Relaxed structures from a DFT study of an O vacancy near the interface of amorphous Al2O3 on SnO(001)

They can include metastable forms and reference structures, such as a clean host or a free molecule. Learned potentials proposed many of the starting structures, and made any amorphous part.

A periodic cell (Al100O245Sn96), relaxed in HSE06+D3(BJ):
441
Lattice="10.7281 10.7281 0 -10.7281 10.7281 0 0 0 28.4067" pbc="T T T"
Sn 4.544 4.639 1.697
Sn -0.765 4.738 1.68
Sn -3.567 7.379 1.68
Sn 7.156 7.382 1.683
Sn -1.021 10.111 1.699
Sn 9.704 10.117 1.707
Sn -3.636 12.691 1.701
Sn 7.1 12.687 1.706
Sn 1.756 12.771 1.742
Sn 4.544 15.366 1.691
Sn -0.762 15.468 1.677
Sn 1.755 2.043 1.758
Sn 1.831 7.473 1.888
Sn -6.438 10.011 1.908
Sn 4.295 10.004 1.896
Sn 1.826 18.208 1.91
O -2.166 3.364 2.721
O -2.165 14.094 2.712
O -4.799 5.954 2.843
O -2.11 6.05 2.818
O 5.932 5.957 2.847
O 3.244 6.06 2.816
O 0.301 11.488 2.844
O -2.11 16.78 2.811
O 3.241 16.792 2.81
O 0.304 0.764 2.867
O 3.199 3.365 2.925
O 0.584 6.139 2.929
O -5.018 8.636 2.857
O 5.708 8.634 2.857
O -2.323 8.736 2.913
O 8.399 8.735 2.915
O 0.351 8.818 2.859
O -5.076 11.321 2.883
O 5.65 11.315 2.877
O -4.849 14 2.946
O 5.878 13.996 2.939
O 3.198 14.093 2.916
O 0.583 16.868 2.937
O 0.346 19.55 2.877
O 0.506 3.444 2.971
O -7.763 11.417 3.01
O -2.4 11.428 2.965
O 2.964 11.416 2.988
O 8.323 11.434 2.989
O 0.508 14.169 2.965
O -7.704 8.71 3.198
O 3.027 8.71 3.184
Sn -0.957 2.077 4.013
Sn -3.467 4.658 3.958
Sn 1.877 4.722 4.048
Sn -0.913 7.414 4.01
Sn -3.671 10.035 4.041
Sn 7.051 10.035 4.047
Sn -0.955 12.801 3.999
Sn -3.463 15.388 3.956
Sn 1.878 15.444 4.045
Sn -0.922 18.143 4.014
Sn -6.195 7.284 4.064
Sn 4.529 7.287 4.065
Sn -9.122 10.141 4.123
Sn 1.61 10.136 4.105
Sn -6.278 12.738 4.075
Sn 4.447 12.734 4.064
Sn 1.776 1.976 6.527
Sn -0.792 4.645 6.509
Sn 4.572 4.616 6.521
Sn -3.538 7.3 6.513
Sn 1.827 7.341 6.523
Sn 7.189 7.302 6.516
Sn -6.343 9.981 6.525
Sn -0.981 10.007 6.517
Sn 4.385 9.979 6.527
Sn 9.744 10.005 6.523
Sn -3.591 12.662 6.513
Sn 1.777 12.703 6.524
Sn 7.136 12.66 6.517
Sn 4.572 15.341 6.519
Sn -0.791 15.374 6.507
Sn 1.824 18.066 6.52
O 0.353 0.636 7.62
O -2.16 3.282 7.593
O 3.202 3.295 7.641
O -2.12 5.968 7.637
O 3.247 5.978 7.62
O -4.967 8.623 7.608
O 5.76 8.624 7.613
O 0.391 8.683 7.617
O -5.013 11.303 7.63
O 5.714 11.302 7.633
O 0.354 11.365 7.616
O -2.159 14.011 7.591
O 3.203 14.021 7.641
O -2.119 16.696 7.635
O 3.245 16.704 7.614
O 0.388 19.408 7.618
O 0.514 3.318 7.724
O -4.797 5.94 7.684
O 5.932 5.942 7.687
O 0.57 6.002 7.685
O -2.283 8.644 7.715
O 8.443 8.644 7.723
O -7.697 11.341 7.686
O -2.333 11.332 7.709
O 3.031 11.341 7.686
O 8.393 11.331 7.715
O -4.842 13.987 7.722
O 0.516 14.046 7.723
O 5.885 13.985 7.724
O 0.569 16.728 7.685
O -7.647 8.655 7.751
O 3.083 8.656 7.759
Sn -0.909 1.953 8.787
Sn -3.469 4.608 8.788
Sn 1.89 4.649 8.794
Sn -6.217 7.292 8.791
Sn -0.856 7.317 8.793
Sn 4.513 7.294 8.798
Sn -9.024 10.007 8.798
Sn -3.659 9.973 8.797
Sn 1.704 10.009 8.8
Sn 7.066 9.973 8.804
Sn -6.266 12.658 8.801
Sn -0.908 12.681 8.784
Sn 4.461 12.656 8.804
Sn -3.467 15.337 8.787
Sn 1.892 15.375 8.793
Sn -0.857 18.042 8.797
Sn 1.801 1.857 11.232
Sn -0.772 4.493 11.215
Sn -0.762 15.216 11.221
Sn -3.573 7.257 11.263
Sn 1.918 7.282 11.264
Sn 7.165 7.263 11.294
Sn -6.339 9.936 11.315
Sn 4.392 9.933 11.347
Sn -0.978 9.968 11.26
Sn 9.744 9.952 11.286
Sn -3.585 12.587 11.291
Sn 1.803 12.589 11.252
Sn 7.14 12.585 11.311
Sn -6.082 15.293 11.251
Sn 4.645 15.285 11.256
Sn 1.919 18.002 11.252
O 0.346 0.549 12.338
O -2.066 5.877 12.319
O 3.302 5.912 12.344
O 0.337 11.286 12.334
O -7.468 13.939 12.291
O -2.125 13.913 12.349
O 3.263 13.941 12.307
O -2.053 16.595 12.337
O 3.309 16.648 12.335
O -2.123 3.192 12.359
O 0.562 3.215 12.43
O 0.615 5.92 12.377
O -4.948 8.595 12.389
O 0.384 8.584 12.353
O 5.785 8.595 12.424
O -5.02 11.265 12.431
O 0.628 16.638 12.371
O 0.39 19.302 12.371
O -4.741 5.902 12.46
O -2.269 8.525 12.532
O -2.354 11.216 12.464
O 8.378 11.215 12.485
O -7.705 11.283 12.471
O 3.017 11.281 12.497
O 5.708 11.27 12.454
O -4.808 13.944 12.504
O 0.562 13.944 12.458
O 5.924 13.953 12.521
O -4.734 16.618 12.461
O 8.472 8.512 12.586
O -7.64 8.596 12.551
O 3.084 8.589 12.586
Sn -0.828 7.204 13.32
Sn -0.803 17.908 13.344
Sn 1.969 4.527 13.466
Sn 1.977 15.26 13.493
Sn -0.858 1.895 13.59
Sn -3.429 4.546 13.588
Sn -6.2 7.228 13.616
Sn -3.665 9.924 13.601
Sn 7.066 9.927 13.638
Sn -9.026 9.964 13.614
Sn 1.692 9.963 13.631
Sn -6.272 12.632 13.599
Sn -0.866 12.616 13.589
Sn 4.456 12.637 13.625
Sn -3.431 15.259 13.581
Sn 4.521 7.221 13.65
O -0.303 4.621 15.554
O -0.258 15.23 15.635
Al -0.392 6.571 15.86
Al -0.356 17.205 15.878
O 1.441 6.312 16.017
O 1.458 16.921 16.207
Al 1.31 4.591 16.44
O 3.035 8.76 16.397
O -7.847 8.816 16.587
Al 1.3 15.187 16.607
O 0.029 8.216 16.686
O 0.005 18.866 16.695
O 2.539 3.504 16.811
O -1.88 16.714 16.8
O -1.84 6.076 16.904
O 2.498 14.068 16.945
Al -1.24 4.403 17.032
Al 1.807 7.733 16.958
Al -1.267 15.063 17.076
Al 1.74 18.392 17.091
O 0.584 1.542 17.205
O -2.133 2.965 17.382
O -1.916 10.746 17.373
O 8.896 10.773 17.375
O 0.508 12.191 17.356
Al 3.848 9.709 17.567
Al -6.917 9.757 17.633
Al -8.552 12.774 17.614
O -2.139 13.653 17.601
Al -0.928 9.274 17.696
O -7.2 11.522 17.698
Al -0.896 20.009 17.704
Al -1.015 1.556 17.811
O 3.392 11.351 17.844
Al 2.15 12.603 17.776
O -4.946 14.715 17.768
O 5.825 14.683 17.774
O 8.242 8.541 17.876
O 5.602 9.336 17.948
Al -1.076 12.207 17.947
O 0.252 4.718 17.987
O -2.493 8.511 18.028
O -5.142 9.406 18.046
O 0.175 15.325 18.095
Al 7.306 10.187 18.211
Al -2.449 17.583 18.211
Al -3.444 10.194 18.25
Al -2.434 6.81 18.392
Al 7.046 13.624 18.378
O 4.361 6.646 18.531
O -6.598 6.959 18.49
Al -3.771 13.676 18.455
O 1.681 7.087 18.646
O 6.701 11.923 18.693
O -4.04 11.941 18.783
O 1.522 17.861 18.829
O -4.063 6.558 18.878
O -3.978 17.333 18.921
Al -5.233 7.866 19.009
Al 5.521 7.883 19.002
O 3.009 9.261 19.094
Al -5.003 15.849 19.083
Al -4.868 4.98 19.154
O 0.025 20.099 19.215
Al 0.456 5.89 19.343
O -0.075 9.399 19.254
O -7.777 9.699 19.275
O -1.319 17.026 19.408
O -1.169 1.689 19.487
Al -7.353 11.411 19.494
O -8.397 12.827 19.51
Al 0.455 16.454 19.465
O -1.317 6.163 19.587
O 2.221 12.557 19.628
Al 3.21 6.134 19.712
O -1.214 11.962 19.671
Al 3.231 16.865 19.725
Al 3.026 10.934 19.81
O -3.538 3.989 19.855
Al 1.536 8.539 19.943
O -3.644 14.768 19.891
Al 1.771 19.285 19.949
O 7.42 9.985 19.959
O -3.061 10.084 20.027
O 2.024 15.57 19.953
O 1.857 4.995 20.17
O 4.621 15.925 20.435
O 4.535 5.107 20.467
Al -1.214 10.043 20.513
Al 6.414 11.434 20.46
Al -4.212 11.491 20.557
O 5.637 8.282 20.747
O -5.057 8.361 20.737
O 4.551 11.254 20.666
O -6.083 11.375 20.657
Al 2.149 13.943 20.709
Al 2.102 3.319 20.801
O 0.506 7.223 20.785
O 2.976 18.195 20.914
Al -0.571 20.378 20.86
Al -0.778 2.055 21.048
O 2.953 7.293 21.065
O 1.875 9.926 21.107
Al -0.723 12.736 21.128
Al -1.539 17.365 21.143
O 0.232 17.073 21.182
O -1.777 19.128 21.329
Al -1.34 6.628 21.382
O -1.816 8.422 21.356
O 6.251 12.962 21.436
O 1.079 19.948 21.428
Al 7.197 9.011 21.498
O -4.417 12.975 21.542
O 0.634 13.723 21.503
O 0.604 3.002 21.602
Al -3.471 3.798 21.641
Al -3.526 8.945 21.581
O 3.607 13.847 21.733
Al -3.441 14.544 21.659
O 10.074 11.158 21.789
O -7.154 13.835 21.799
O -1.873 3.108 21.934
O -2.894 5.759 21.922
Al 4.422 7.84 21.937
Al -6.337 7.869 21.896
O -0.674 11.097 21.876
O -2.838 16.45 21.931
Al -6.064 12.5 22.037
Al 4.633 12.454 21.982
O -1.826 13.851 21.956
Al 1.459 6.371 22.077
O 6.833 10.64 22.148
O -3.879 10.619 22.165
Al 4.313 15.511 22.242
Al 4.336 4.789 22.252
O -0.166 5.53 22.363
O -5.796 6.445 22.72
Al 1.003 16.525 22.68
O 4.974 6.426 22.77
Al 2.08 9.405 22.759
O 2.605 5.207 22.898
Al -0.596 3.847 22.971
Al -8.857 9.037 22.967
O -7.052 9.081 22.996
O 3.836 9.138 22.983
O 5.985 14.997 23.044
O 2.647 15.837 23.027
O -3.877 8.172 23.128
O 6.951 8.158 23.076
O -4.699 15.01 23.057
Al -4.057 6.278 23.152
O 1.472 7.771 23.244
Al -0.582 14.538 23.164
Al -4.011 17.017 23.166
Al -0.213 0.537 23.525
O 1.348 18.157 23.485
Al -0.226 11.237 23.586
Al 7.388 11.276 23.64
O -6.359 11.694 23.563
O 4.393 11.729 23.573
Al -3.367 11.267 23.684
O -0.182 2.232 23.943
O -9.451 10.403 23.885
O 1.341 10.511 23.878
O -0.151 12.939 24.009
O 8.969 10.625 24.108
O -1.791 10.635 24.168
O -3.469 12.917 24.214
O 7.288 12.93 24.157
O -1.599 4.318 24.387
Al -6.133 9.855 24.353
Al 4.681 9.891 24.354
O -1.648 14.991 24.547
Al 2.645 4.737 24.633
O -6.745 14.301 24.636
Al -4.885 14.007 24.736
Al 5.852 13.973 24.722
O 4.009 14.25 24.732
O -4.363 10.295 24.846
O 6.434 10.299 24.834
Al 2.665 15.373 24.78
O -3.626 6.541 24.858
Al 1.444 7.357 24.946
Al -3.839 8.349 24.927
Al 6.95 8.356 24.889
O -3.577 17.269 24.864
Al -7.014 12.447 25.097
Al 3.747 12.423 25.142
O 1.079 4.21 25.24
O 5.149 8.312 25.236
Al 1.459 17.936 25.208
O -5.642 8.301 25.271
O 2.888 6.349 25.398
Al -2.348 2.914 25.457
O -0.053 6.63 25.48
O 1.118 14.876 25.504
Al 0.484 2.448 25.604
O -7.159 10.506 25.644
O 3.618 10.501 25.642
Al -2.401 13.596 25.579
O 2.932 16.977 25.583
Al -0.631 4.938 25.738
O -8.648 12.448 25.686
O 2.105 12.42 25.746
Al 0.489 13.128 25.707
O 1.433 8.807 25.838
Al -9.074 10.61 25.838
Al 1.683 10.613 25.833
O -0.039 17.264 25.758
O -3.76 3.943 25.934
Al -1.652 10.501 25.948
Al 9.101 10.5 25.899
O 5.314 12.634 25.928
O -5.477 12.665 25.915
Al -0.641 15.587 25.9
O 1.435 19.498 25.898
O -0.044 0.5 26.012
O -2.275 8.767 26.034
O 8.484 8.764 26.023
O -0.047 11.202 26.033
O -3.809 14.656 26.002
Al 4.311 7.132 26.284
Al -3.655 5.63 26.365
Al -6.391 7.119 26.391
Al 6.334 11.339 26.449
Al -4.459 11.357 26.437
O 8.028 11.801 26.43
Al -3.697 16.359 26.378
O -0.876 3.228 26.48
O -2.751 11.794 26.471
O -0.907 13.874 26.593
Al -1.134 7.468 26.676
Al -1.186 18.185 26.802
O -1.951 5.89 26.868
O 5.509 6.14 26.994
O -2.041 16.622 26.992
O -5.122 6.188 27.077
O 3.426 8.141 27.44
Al -6.874 9.907 27.412
Al 3.888 9.888 27.403
O -7.309 8.159 27.503
Al 1.6 8.591 27.632
O -5.234 10.403 27.61
O 5.537 10.37 27.602
O -8.613 10.339 27.716
O 2.141 10.306 27.703
Al 1.567 19.357 27.711
O -0.06 8.07 27.894
O -0.115 18.884 27.979
